Crystal, Space group, System, Functional, Remark, E_form [eV]
monoclinic ordered GaP0.5As0.5, "P2_1/m, No. 11", "neutral As vacancy, 32 atoms per supercell, pure elements as reference", r2SCAN+D3(BJ)-ATM+SOC, doubtful: it includes the strain energy of another functional's geometry, 2.86
hexagonal BaCeN2, "P6_3/mmc, No. 194", "neutral interstitial N, 32 atoms per supercell, pure elements as reference", MACE-MPA-0+D3(BJ) (machine-learned potential), -, 0.31
monoclinic InGa4NAs4, "Cm, No. 8", "neutral antisite In on the Ga sublattice (site 1 of 4), 30 atoms per supercell, pure elements as reference", AM05, doubtful: it includes the strain energy of another functional's geometry, 0.56
monoclinic Ti5Se8, "C2/m, No. 12", "neutral Ti vacancy (site 2 of 3), selenium-rich, 26 atoms/cell", MACE-MPA-0 (machine-learned potential), -, 0.08
Cs2TaOCl5, I4mm, "neutral Cl vacancy (site 2 of 2), 36-atom cell, from the pure elements", SOGGA11, doubtful: it includes the strain energy of another functional's geometry, 2.76
tetragonal VRuIr6, "P4/mmm, No. 123", "neutral antisite vanadium on the Ru sublattice, 32 atoms per supercell, pure elements as reference", PET-MAD-S 1.6 (machine-learned potential), -, -2.05
tetragonal ordered BaAl2Si1.5Ge0.5, "P-4m2, No. 115", "neutral Si vacancy (5-fold site), 30 atoms per supercell, pure elements as reference", MS0, doubtful: it includes the strain energy of another functional's geometry, 2.13
cubic MgTiCu4, "F-43m, No. 216", "neutral Cu vacancy, 24 atoms per supercell, pure elements as reference", MACE-MPA-0 (machine-learned potential), -, 1.13
trigonal TaVN, "P3m1, No. 156", "neutral interstitial N, 27 atoms per supercell, pure elements as reference", DFT (PBEsol), -, -1.01
Al5As3Se3, Pm, "neutral H interstitial, 33-atom cell, from the pure elements", DFT (r2SCAN), -, 1.52
tetragonal LaIr2Ge2, "P4/nmm, No. 129", "neutral Ge vacancy (4-fold site), 30 atoms per supercell, pure elements as reference", hybrid DFT (HSE06), doubtful: it includes the strain energy of another functional's geometry, 2.39
Ag3ZnAl6, P-3m1, "neutral Ag-on-Zn antisite, 40-atom cell, from the pure elements", r2SCAN+rVV10, -, -0.16
Sn2Pt2S5Se3, Pm, "neutral Sn vacancy (next to 5 S and 1 Se), 24-atom cell, from the pure elements", HSE06+D3(BJ), doubtful: it includes the strain energy of another functional's geometry, 6.47
trigonal CaCu6Sb4, "P3, No. 143", "neutral Sb vacancy (7-fold site), 33 atoms per supercell, pure elements as reference", DFT (r2SCAN), -, 0.51
tetragonal Ru2NiCuAl2, "P4mm, No. 99", "neutral Ni vacancy, 24 atoms per supercell, pure elements as reference", BEEF-vdW, doubtful: it includes the strain energy of another functional's geometry, 1.12
orthorhombic Ti5GeSi2, "Ama2, No. 40", "neutral antisite Ti on the Ge sublattice, 32 atoms per supercell, pure elements as reference", hybrid DFT (HSE06), doubtful: it includes the strain energy of another functional's geometry, 3.24